Calculated properties

Compound; Space group; Case; Theory; Remark; Result; experiment
Mo-Al compound Mo3Al8; #12; -; mBEEF; doubtful: the average over energy may be far from the value at the Fermi level itself, and can even change the other way; mean density of states in a window of roughly ±0.4 eV centred on E_F 0.157 states/eV per atom; -
yttrium zirconium nitride (Y5ZrN6); #12; C(N) center (site 1 of 2), site fraction 1/18; r2SCAN+D3(BJ); -; mean density of states in a window of roughly ±0.4 eV centred on E_F 0.102 states/eV per atom; -
magnesium antimonide (Mg7Sb); #187; -; r²SCAN; doubtful; mean density of states in a window of roughly ±0.4 eV centred on E_F 0.374 states/eV per atom; -
Pd3Ni3Ge2Si; P-62m; (10-10) surface, 16.1 Å film; HSE06; doubtful: it includes the strain energy of another functional's geometry; γ_surf 1.61 J/m²; -
Sc2Zn; Pnma; (100) surface, 12.3 Å film; r2SCAN-L; doubtful: it includes the strain energy of another functional's geometry; γ_surf 1.51 J/m²; -
yttrium hafnium nitride (Y4HfN5); #87; (110) surface, 21.3 Å thick; HSE06; doubtful: it includes the strain energy of another functional's geometry; γ_surf 1.81 J/m²; -
zinc-blende AlAs; F-43m; -; M08-SO; -; "computed largest energy gap near the Fermi level 4.164 eV; computed electronic gap between occupied and empty levels 4.164 eV"; band gap = 2.15 eV (zincblende, 300 K, indirect, excitonic gap, photoluminescence)
Eu-Zn-In compound Eu2Zn3In; #8; -; HSE06; -; heat of formation -0.33 eV atom⁻¹; -
RuAl12; Im-3; (001) surface, 3.7 Å film; PET-OMat-S (machine-learned potential); -; γ_surf 1.08 J/m²; -
rubidium strontium tin selenide (Rb2SrSn2Se4); #12; (010) surface, 8.4 Å thick; TM; doubtful: it includes the strain energy of another functional's geometry; γ_surf 0.36 J/m²; -
SnSi6CGe6; #1; neutral V(Ge) center (site 2 of 6), 28-atom supercell; r²SCAN; -; "mean outward NN displacement Δr around the defect -0.094 Å; largest atomic shift in the host crystal 0.580 Å"; -
In3Al5N6P2; P3m1; -; PBEsol; -; mean density of states in a window of roughly ±0.4 eV centred on E_F 0.071 states/eV per atom; -